Calculated properties

- a-Si3N4 with NH2 and NH surface densities of 4.3 and 4.3 nm⁻², band of the Si-N stretch of NH bonded to two Si (mixed with the Si-N stretch of NH2 bonded to Si; one mode per cell) at the reacting site after the step N-H* + Hf(NMe2)4 → N-Hf(NMe2)3* + HNMe2, cell area 1.2 nm²: r2SCAN+rVV10 (remark: such values missed their lab check in r2SCAN+rVV10; one small patch, and a learned potential made the glass; the product may have lower forms) harmonic wavenumber 886 1/cm
- ferroelectric orthorhombic HfO2, H_i-La_Hf associate, charge state +1, total spin 1/2, approximate point group C1: r2SCAN on HSE06 geometries (remark: a lower, rearranged state exists; the electron may be partly the host's own) total hydrogen spin population 0.00 electrons, total hafnium spin population -0.02 electrons, total lanthanum spin population 0.04 electrons, total oxygen spin population 0.99 electrons
- W (#229), step edge parallel to [0-11] (vicinal tilt toward (100)) between (211) terraces, no reconstruction, monolayer-high, from the (833) vicinal surface with 10.0 Å wide terraces: PBEsol (remark: such dipoles came out smaller than the few measured ones) step-edge dipole p_step per unit cell along the step (positive if the work function drops) 0.197 D
- gaseous SeMe(vinyl), name: methyl(vinyl)selenium: binary-encounter-Bethe (BEB) theory on G0W0 levels//ωB97X-D3(BJ) (remark: not checked against measurements) electron-impact total ionization cross section (TICS) at 10 eV 0.494 Å², electron-impact total ionization cross section (TICS) at 12 eV 1.19 Å², electron-impact total ionization cross section (TICS) at 15 eV 2.78 Å², electron-impact total ionization cross section (TICS) at 20 eV 5.74 Å², electron-impact total ionization cross section (TICS) at 30 eV 9.78 Å², electron-impact total ionization cross section (TICS) at 50 eV 12.7 Å²
- amorphous indium gallium oxide with an atomic In:Ga ratio of 3:1, In atom (with a share of the trapped electrons; neighbours O at 2.12, 2.18, 2.18, 2.30 and 2.45 Å; nearest metal Ga at 3.12 Å; 2.07 Å from the defect) at an O vacancy (charge 0; the missing O was bonded to 2 In and 1 Ga; nearest metals In at 1.9 Å, In at 2.1 Å, Ga at 2.1 Å, In at 3.4 Å and In at 3.5 Å): r²SCAN (remark: not checked against measurements; a learned potential made the glass; it may ionize in a larger cell; with the core hole its sign may differ) initial-state In 1s core-level binding energy shift relative to the In average in the defect-free film 0.37 eV, In 1s BE shift (initial state only, same atom, defective minus pristine) 0.34 eV
- diamond cubic Si (Fd-3m), Se on Si's site next to interstitial O, charge +1, spin 1/2, about Cs symmetry, nucleus: O with 2 Si at 1.60 to 1.64 Å, part of the defect, 3.86 Å from the atom with the most spin: PBEsol on HSE06 geometries (remark: probably depends on the cell's size) ¹⁷O isotropic hyperfine coupling constant -0.44 MHz, anisotropic part b of the ¹⁷O hyperfine interaction (A∥ = a_iso + 2b) -1.04 MHz, ¹⁷O quadrupolar coupling constant C_Q -4.83 MHz, spin-up minus spin-down electron count in the atom's Voronoi cell 0.007 electrons
- tetragonal rutile SnO2, point defect Sc_Sn, most stable geometry for each charge state: HSE06 (remark: the supercell may bias an open shell's anisotropy; not checked against measurements) ΔE^f (q = 0, hydrostatic, ΔV/V_0 = -1.5%) 61 meV, ΔE^f (q = 0, hydrostatic, ΔV/V_0 = +1.5%) -62 meV, change in defect formation energy at -2% biaxial strain in the (001) plane for charge state 0 105 meV, change in defect formation energy at +2% biaxial strain in the (001) plane for charge state 0 -107 meV, formation energy change ΔE_form of the defect in charge state 0 (uniaxial stress ∥ [100], -1% strain) 9 meV, formation energy change ΔE_form of the defect in charge state 0 (uniaxial stress ∥ [100], +1% strain) -12 meV
- reaction Ir(CH2CHCHCH)(Cp)* → Ir(Cp)* + CH2CHCHCH* on Ir(100): optB88-vdW//rev-vdW-DF2 (remark: the same calculation in rev-vdW-DF2 missed its lab check) E_TS − E_IS, with the adsorbed reactant as initial state 0.36 eV
- hydroxylated anatase TiO2(001), with 4.7 terminal OH per nm², surface O atom (bonded to O and 3 Ti; 1.8 Å below the adsorbate-free surface's top heavy atom) beside reacted F2 (split into 2 × F (on Ti)), coverage 0.78 per nm²: r2SCAN ΔSCF on r2SCAN+rVV10 geometries (remark: its lab check passed, but had no case like this; the real surface's full reconstruction is left out; other products may be lower) initial-state term of ΔE_B(O 1s) relative to the substrate line 2.36 eV
- amorphous indium gallium oxide with an atomic In:Ga ratio of 1:1, O atom (bonded to 3 Ga; 3.20 Å from the defect) at an O vacancy holding one H (charge -1; as H on metal; the missing O was bonded to 2 In and 1 Ga; nearest metals Ga at 1.5 Å, In at 1.8 Å, In at 2.3 Å, Ga at 3.0 Å and Ga at 3.3 Å): r²SCAN (remark: not checked against measurements; a learned potential made the glass; it may ionize in a larger cell; metals trap two of the electrons, and in HSE06 such forms are almost never as stable as charge +1; without the cell's charged background, about 0.2 eV higher per unit of positive charge; with the core hole its sign may differ) initial-state O 1s core-level binding energy shift relative to the O average in the defect-free film 0.33 eV, O 1s BE shift (initial state only, same atom, defective minus pristine) -0.52 eV
- a-C:H with 36 at.% H (modeled as C96H54), reaction C=C + NH3 → C(NH2)-CH of one molecule with one C=C bond, at one 1.34 Å bond picked as typical, with the attacked C bonded to 1 H and 2 C, and the double bond's other C to 3 C at angles of 117° and 126° to the bond: r2SCAN+rVV10 (remark: this method missed its lab check on reaction energies; the glass is a bond-switching model) energy of reaction from the separated gas molecule and glass, negative when energetically favored 1.30 eV
- a-InGaZnO4 model prepared by cooling at 3 K/ps, Zn atom (with a share of the trapped electrons; neighbours O at 1.94, 2.08 and 2.32 Å; H at 1.75 Å; nearest metal Ga at 2.53 Å; 1.33 Å from the defect) at an O vacancy holding one H (charge -1; as H on metal; the missing O was bonded to 1 In, 1 Ga and 2 Zn; nearest metals Zn at 1.3 Å, Ga at 1.9 Å, Zn at 1.9 Å, In at 2.6 Å and Ga at 3.2 Å): LAK on r2SCAN geometries (remark: such values missed their lab check; a learned potential made the glass; it may ionize in a larger cell; metals trap two of the electrons, and in HSE06 such forms are almost never as stable as charge +1) ⁶⁷Zn C_Q -24.0 MHz, electric field gradient asymmetry parameter 0.34